Calculated properties

amorphous gallium zinc oxide with an atomic Ga:Zn ratio of 1:1, O atom (bonded to 2 Ga and 1 Zn; 4.00 Å from the defect) at interstitial H (charge -1; as H on metal; nearest metals Ga at 1.5 Å, Zn at 2.1 Å, Ga at 2.7 Å, Zn at 2.9 Å and Ga at 3.1 Å)
functional: HSE06 on r2SCAN geometries
remark: such values missed their lab check; a learned potential made the glass; usually not the lowest form at this charge; includes a lasting rearrangement of the glass
nuclear quadrupole coupling constant C_Q of ¹⁷O: 5.68 MHz